Calculated properties

selenium-substituted ZnO in the wurtzite structure at an anion-site concentration of 4.17%, zero stress, Zn48O46Se2 supercell, lowest-energy unconstrained polarization switching path found for 48 formula units
functional: r²SCAN+rVV10
remark: not checked against measurements
switching barrier: 64.2 meV per formula unit

polar Pca2₁ ZrO2 with cation-site La and anion-site F fractions of 6.25% and 3.12% respectively, stress-free cell, one SQS of composition Zr30La2O62F2, uniform +P to -P reversal, polar ↔ spacer layers
functional: HSE06 on r²SCAN+rVV10 geometries
remark: not checked against measurements
switching barrier: 45.8 meV per formula unit

arsenic-substituted AlN in the wurtzite structure at an anion-site concentration of 8.33%, stress: 0, cell: Al48N44As4, polarization switching: homogeneous, path: via layered hexagonal
functional: PBEsol
remark: not checked against measurements
switching barrier: 322.6 meV per formula unit
energy of the reversed state relative to the start, with the dopants left in place: 0.0 meV per formula unit
spontaneous polarization (half the charge switched along c): 124.6 μC/cm²

cation-codoped polar orthorhombic HfO2 containing Sr (6.25% of cation sites) and Mo (6.25% of cation sites), stress-free cell, one SQS of composition Hf28Sr2Mo2O64, uniform +P to -P reversal, polar ↔ spacer layers
functional: r²SCAN+rVV10
remark: not checked against measurements
switching barrier: 35.5 meV per formula unit
energy of the reversed state relative to the start, with the dopants left in place: -6.5 meV per formula unit
spontaneous polarization (half the charge switched along c): 52.6 μC/cm²

polar orthorhombic (Pca21) HfO2 with Ce on 12.5% of the cation sites, (001) film at 0% biaxial strain, one quasi-random Hf28Ce4O64 cell, lowest unconstrained path found for polarization reversal in 32 formula units
functional: LDA
remark: not checked against measurements
switching barrier: 43.6 meV per formula unit

polar orthorhombic ZrO2 with Sn substituting for 6.25% of the cations, (111) film, 0% biaxial strain, Zr30Sn2O64 SQS cell, homogeneous polarization switching with polar and spacer layers interchanged
functional: r²SCAN+rVV10
remark: not checked against measurements
switching barrier: 39.1 meV per formula unit
energy of the reversed state relative to the start, with the dopants left in place: 0.0 meV per formula unit
spontaneous polarization (half the charge switched along c): 51.7 μC/cm²
spontaneous polarization (normal to the film): 30.2 μC/cm²

polar orthorhombic (Pca21) Hf0.5Zr0.5O2 with Ca on 3.12% of the cation sites and W on 3.12% of the cation sites, stress-free, one quasi-random Hf15Zr15CaWO64 cell, lowest unconstrained path found for polarization reversal in 32 formula units
functional: HSE06 on r²SCAN+rVV10 geometries
remark: not checked against measurements
switching barrier: 33.1 meV per formula unit

magnesium- and titanium-codoped wurtzite GaN, with 16.7% and 16.7% of cation sites occupied, respectively, biaxially strained (0%) (0001) film, single Ga32Mg8Ti8N48 SQS, coherent polarization reversal through the layered hexagonal phase
functional: r²SCAN+rVV10
remark: not checked against measurements
switching barrier: 373.3 meV per formula unit
energy of the reversed state relative to the start, with the dopants left in place: 1.2 meV per formula unit
spontaneous polarization (half the charge switched along c): 127.3 μC/cm²

polar orthorhombic (Pca21) ZrO2 with Y on 6.25% of the cation sites and Nb on 6.25% of the cation sites, (001) film at +2% biaxial strain, one quasi-random Zr28Y2Nb2O64 cell, uniform polarization reversal with the polar and spacer layers swapping roles
functional: r²SCAN+rVV10
remark: not checked against measurements; the path passes a structure below both polar states
switching barrier: 12.6 meV per formula unit

polar orthorhombic (Pca21) Hf0.5Zr0.5O2 with Sr on 3.12% of the cation sites and compensating vacancies on 1.56% of the O sites, (111) film at +1% biaxial strain, one quasi-random Zr16Hf15SrO63 cell, lowest unconstrained path found for polarization reversal in 32 formula units
functional: LDA
remark: not checked against measurements
switching barrier: 30.5 meV per formula unit

barium-doped ZrO2 in the polar Pca2_1 phase, Ba on 6.25% of cation sites with compensating V_O on 3.12% of O sites, (001) epitaxial film, biaxial strain of 0%, alloy modelled by one Zr30Ba2O62 SQS, spatially uniform switching by oxygen transit through the metal planes, via Pbcm
functional: r2SCAN
remark: not checked against measurements
switching barrier: 124.5 meV per formula unit
energy of the reversed state relative to the start, with the dopants left in place: 0.1 meV per formula unit
spontaneous polarization (half the charge switched along c): 61.5 μC/cm²

zinc-doped ZrO2 in the polar Pca2_1 phase, Zn on 3.12% of cation sites with compensating V_O on 1.56% of O sites, film orientation (111), 0% biaxial strain, single quasi-random Zr31ZnO63 supercell, lowest unconstrained path located for switching 32 formula units
functional: r2SCAN
remark: not checked against measurements
switching barrier: 25.0 meV per formula unit

wurtzite ZnO with Li on 25% of the cation sites and In on 25% of the cation sites, stress-free, one quasi-random Zn24Li12In12O48 cell, lowest unconstrained path found for polarization reversal in 48 formula units
functional: r2SCAN
remark: not checked against measurements
switching barrier: 24.1 meV per formula unit

aluminum-doped HfO2 in the polar Pca2_1 phase, Al on 12.5% of cation sites with compensating V_O on 3.12% of O sites, (111) epitaxial film, biaxial strain of -2%, alloy modelled by one Hf28Al4O62 SQS, spatially uniform switching by oxygen transit through the metal planes, via Pbcm
functional: r2SCAN
remark: not checked against measurements; a more distorted form of the stress-free polar phase is lower
switching barrier: 169.6 meV per formula unit
energy of the reversed state relative to the start, with the dopants left in place: 2.5 meV per formula unit
spontaneous polarization (half the charge switched along c): 84.3 μC/cm²

magnesium- and hafnium-codoped wurtzite GaN, with 8.33% and 8.33% of cation sites occupied, respectively, biaxially strained (-2%) (0001) film, single Ga40Mg4Hf4N48 SQS, coherent polarization reversal through the layered hexagonal phase
functional: PBEsol
remark: not checked against measurements
switching barrier: 523.8 meV per formula unit
energy of the reversed state relative to the start, with the dopants left in place: 3.9 meV per formula unit
spontaneous polarization (half the charge switched along c): 135.5 μC/cm²

polar orthorhombic (Pca21) ZrO2 with Sr on 6.25% of the cation sites and compensating vacancies on 3.12% of the O sites, (001) film at -2% biaxial strain, one quasi-random Zr30Sr2O62 cell, uniform polarization reversal with oxygen crossing the cation planes, through Pbcm
functional: r2SCAN
remark: not checked against measurements
switching barrier: 116.7 meV per formula unit
energy of the reversed state relative to the start, with the dopants left in place: 0.1 meV per formula unit
spontaneous polarization (half the charge switched along c): 61.3 μC/cm²